Calculated properties

Calculations on Pd2Ge(10-10) [P-62m] deposited on AlF3(01-12) [R-3c] with r2SCAN+rVV10 with HSE06 band edges (remark: this method failed a lab check: a barrier's change between two metals on one substrate) yield an electron barrier of 2.02 eV and a hole barrier of 8.72 eV.